With DD-PBE0 on HSE06 geometries, we obtain for P on Al's site in α-Al2O3 (space group R-3c) (charge -1, spin 1/2, about C3 symmetry) a N↑ − N↓ summed over all Al atoms of 0.02 electrons, a N↑ − N↓ summed over all O atoms of 0.30 electrons and a N↑ − N↓ summed over all P atoms of 0.69 electrons.
Calculations on the etch step (*N)2(*NH)SiF + MeOH(g) → (*N)2SiF(OCH3)···*NH2 (MeOH adding across the Si-N back bond (to *NH)) on β-Si3N4(0001) with 6.0 × 10^14 cm⁻² NH2 and 6.0 × 10^14 cm⁻² NH (periodic surface cell, 1.50 nm² in area) with r2SCAN+rVV10 (remark: not checked against measurements) yield a reactant adsorption energy before reaction (negative means binding) of -0.50 eV and a reaction energy from the separated reactants to the product of 0.58 eV.
With r²SCAN, we obtain for migration of the Cr_Rh–Vac_Rh pair in Rh (path: the lowest for long-range travel) an E_mig of 1.72 eV.
Calculations on the etch step (*O)3Si(CH3) + H2O(g) → (*O)3Si(OH) + CH4(g) (H2O replacing CH3) on α-cristobalite SiO2(101) with 4.9 Si-CH3 per nm² (simulation box with 1.63 nm² in-plane area) with r2SCAN+rVV10 (remark: not checked against measurements) yield an E_ads of the reactant (negative if bound) of -0.41 eV, a ΣE(isolated products) − ΣE(isolated reactants) of -1.21 eV, a relative energy of the adsorbed product state (separated reactants = 0) of -1.30 eV and a desorption energy E_des of the volatile product of 0.09 eV.
Calculations on the reaction Si2H6(g) → SiH3* + SiH3* (dissociative adsorption) at two top atoms that surface each other across a trough (bare Si and bare Si) on hydrogen-passivated silicon (110) surface outside the reaction site (slab model with a 1.25 nm² lateral cell) with RPBE//r2SCAN+rVV10 (remark: not checked against measurements) yield a reactant adsorption energy (negative if bound) of 0.20 eV and a reaction energy relative to the separated reactants of -1.58 eV.
Calculations on the reaction Ir(acac)* + O* → Ir(CH3C(O)CC(CH3)O)* + OH* on Ir(211) (acac: acetylacetonate) with harmonic transition-state theory on RPBE//rev-vdW-DF2 yield a log10 of the forward rate constant in s⁻¹ at 200 °C, per site at unit coverages of -4.5, a log10 of the forward rate constant in s⁻¹ at 300 °C, per site at unit coverages of -1.4, a log10 of the forward rate constant in s⁻¹ at 400 °C, per site at unit coverages of 0.8 and a log10 k_b (s⁻¹ per site, unit coverages) at 300 °C of 0.4.
Calculations on ZrO2:Ce (Pca2₁, Ce on 12.5% of cation sites) (film orientation (111), biaxial strain -2%, alloy model: one Zr28Ce4O64 SQS, domain state: single, tensor axes: 1 = long axis, 3 = P direction from the fluorite reference) with PBEsol (remark: not checked against measurements) yield a stiffness tensor element c11 of 373 GPa, a stiffness tensor element c22 of 382 GPa, a stiffness tensor element c33 of 371 GPa, a stiffness tensor element c23 of 142 GPa, a stiffness tensor element c13 of 141 GPa and a stiffness tensor element c12 of 164 GPa.
Calculations on wurtzite-structure GaN containing 25 at.% zinc and 25 at.% titanium relative to total cations (relaxed lattice parameters and positions (zero stress), one Ga24Zn12Ti12N48 SQS, no configurational averaging) with PBEsol (remark: not checked against measurements) yield a piezoelectric coupling coefficient k_t^2 of 2.9 %.
Calculations on the reaction CHNH* → HCN* + H* on Al-terminated RuAl(100) with harmonic transition-state theory on rev-vdW-DF2 (remark: this method missed its lab check on barriers; a much lower path may exist) yield a base-10 logarithm of the forward reaction rate constant in s⁻¹ at 200 °C of -3.7, a base-10 logarithm of the forward reaction rate constant in s⁻¹ at 300 °C of -0.7, a base-10 logarithm of the forward reaction rate constant in s⁻¹ at 400 °C of 1.4 and a log10 k_b (s⁻¹ per site, unit coverages) at 300 °C of 1.5.
With r2SCAN ΔSCF on r2SCAN+rVV10 geometries, we obtain for a surface Al atom (bonded to 3 N, and to F of the adsorbate; 0.1 Å above the adsorbate-free surface's top heavy atom; Al-N 1.84 to 1.91 Å, Al-adsorbate F 1.71 Å; one of 2 alike) beside reacted WF6 (split into F4W (on Al and N) and 2 × F (on Al)) on clean (10-10)-oriented AlN surface (areal coverage of 1.08 per square nanometer) (remark: its lab check passed, but had no case like this; its calibration, in a metal, may not carry over; other products may be lower) an Al 2p3/2 binding energy (referenced to the vacuum level of the adsorbate-free surface, calibrated to one measured line) of 78.51 eV.
Calculations on a regular O atom (as a self-trapping site) near the interface of SiO2 on Si3N4 (at a depth of 1.7 Å in amorphous SiO2 from interface 2, 2-fold coordinated by Si) with HSE06 (remark: one site in one model; shallow levels aren't counted) yield a most stable charge state over the full E_F range of the a-Si3N4 bandgap of 0.00 e.
With ωB97M-V//ωB97X-D3(BJ), we obtain for the gas-phase reaction MoH2Cp2 + SiCl(OSiH3)3 → MoH2CpCl + Si(OSiH3)3(cyclo[CHCHCHCHCH]) (second reactant: a molecular model of a chloride; surface modeled: silica) (remark: not checked against measurements) a H(products) − H(reactants) at 298 K of 194.9 kJ mol⁻¹, a reaction Gibbs free energy (T = 100 °C, p = 1 bar) of 191.6 kJ mol⁻¹, a reaction Gibbs free energy (T = 200 °C, p = 1 bar) of 190.3 kJ mol⁻¹, a reaction Gibbs free energy (T = 300 °C, p = 1 bar) of 188.7 kJ mol⁻¹ and a reaction Gibbs free energy (T = 400 °C, p = 1 bar) of 187.1 kJ mol⁻¹.